At the DFT-PBEsol level, AlB2-type B2Mg (P6/mmm, no. 191) (uniaxial strain ∥ [0001]: +1.6%) shows an average transverse strain of -0.130 %.
At the DFT (LDA) level, SrMg2N2 (strontium magnesium nitride) (P-3m1, no. 164) shows a computed lowest direct bandgap of 2.034 eV.
Experiment gives BaS (Fm-3m) a density of 4.25 g/cm³ (cubic, 298 K) and a = 6.388 Å (NaCl type, 294 K). At the DFT-PBEsol level, NaCl-type BaS shows a mass per unit volume of 4.434 g/cm^3, a mean NN distance of 3.165 Å, a lattice parameter a of 6.331 Å and a Ba-site bond length averaged over the 6 nearest neighbours of 3.165 Å.
According to PBEsol on HSE06 bands + spin-orbit coupling, HInO2 (Pmn21, no. 31) has a directionally averaged electron mobility at 300 K of 198.4 cm²/(V s).